First-principles data

- ordered Sn0.5Si0.25Ge0.25O2 (Pmma): DD-r2SCANH computed min. direct gap 4.693 eV